AM05 gives the (110) surface of RuNiSi2 (P4/mmm) (6.2 Å film) a work function of 4.6 eV. GGA-PBE gives the (001) B1 zirconium monocarbide surface (slab thickness = 9.4 Å) a work function of 3.9 eV. In the lab, ZrC (Fm-3m) shows a work function of 3.8 eV. GGA-PBE predicts that the (100) surface of PdNiGe2 (Pmn21) (3.6 Å film) has a work function of 4.8 eV. GGA-PBEsol predicts that a (10-10) slab of TiSe (titanium monoselenide) (P63/mmc) (slab thickness = 8.7 Å) has a work function of 3.9 eV. PBE+U predicts that the (0001) corundum-type titanium sesquioxide surface (R-3c) (slab thickness = 9.3 Å) has a work function of 3.5 eV. Experimentally, Ti2O3 (R-3c) has a work function of 3.9 eV (single crystal, (10-12) face, UHV cleaved). GGA-PBEsol predicts that the (11-20) Si5CGe4 surface (R3m) (slab thickness = 7.5 Å) has a work function of 4.8 eV. GGA-PBE gives the (0001) Au2Cu surface (P-3m1) (slab thickness = 19.9 Å) a work function of 4.8 eV. GGA-PBEsol gives the (111) surface of Ru (Fm-3m) (15.2 Å film) a work function of 5.1 eV. Experiment gives Ru (hexagonal close packed, P63/mmc) a work function of 4.71 eV. GGA-PBE predicts that the (110) ZrTaC2 surface (P4/mmm) (slab thickness = 6.8 Å) has a work function of 3.5 eV. GGA-PBEsol predicts that the (001) Hg2P3Cl surface (C2/c) (slab thickness = 15.0 Å) (remark: doubtful: a missing or small moment may come from starting with too little spin, or none) has a work function of 5.1 eV. GGA-PBE predicts that the (010) ScCoSi surface (Pnma) (slab thickness = 7.9 Å) has a work function of 3.8 eV. GGA-PBEsol gives a sheet of HfSnS2Se2 (Cm) (2-layer stack) (remark: doubtful) a work function of 6.1 eV. r2SCAN meta-GGA gives the (11-20) surface of NiCuAl3 (P-3m1) (8.1 Å film) a work function of 4.8 eV. PBE+D2 gives a sheet of VAsBr (P3m1) (2-layer stack) (remark: doubtful) a work function of 3.8 eV. GGA-PBEsol gives the (11-20) surface of TaInSe2 (P-6m2) (5.1 Å film) a work function of 4.2 eV. GGA-PBEsol predicts that the (110) Li2PtSb surface (F-43m) (slab thickness = 4.5 Å) has a work function of 3.7 eV.